With r²SCAN, we obtain for the (101) surface plane of NaNb2O7Sr2 (space group I4/mmm, No. 139) a surface energy of 0.99 J m-2.

Calculations on the (100) surface of antiperovskite Mn3ZnN (space group Pm-3m) with r²SCAN yield a surface energy of 1.32 J m-2.

With r2SCAN+rVV10, we obtain for the (10-14) surface plane of As2Li8Se (space group R-3m, No. 166) a surface energy of 0.67 J m-2.

With r²SCAN, we obtain for the (111) surface plane of Al8Fe4Th (space group I4/mmm, No. 139) a surface energy of 1.76 J m-2.

Calculations on the (10-11) surface plane of F48SSe7 (space group R-3, No. 148) with r2SCAN+rVV10 yield a surface energy of 0.10 J m-2.

With r²SCAN, we obtain for the (0001) surface of LiMg3Rh2 (space group P-3m1) a surface energy of 1.07 J m-2.

Calculations on the (111) surface of YAg2In (space group Fm-3m) with r²SCAN yield a surface energy of 1.16 J m-2.

Calculations on the (21-30) surface plane of BHf9Mo4 (space group P63/mmc, No. 194) with r²SCAN yield a surface energy of 2.38 J m-2.

With r²SCAN, we obtain for the (100) surface of Ti7WAl24 (space group P4/mmm) a surface energy of 1.94 J m-2.

Calculations on the (100) surface plane of NaO6SrWY (space group F-43m, No. 216) with r²SCAN yield a surface energy of 1.03 J m-2.

With r2SCAN+rVV10, we obtain for the (0001) surface of Bi2In2Te5 (space group P-3m1) a surface energy of 0.17 J m-2.

With r²SCAN, we obtain for the (001) surface plane of alpha-molybdenum disilicide a surface energy of 2.46 J m-2.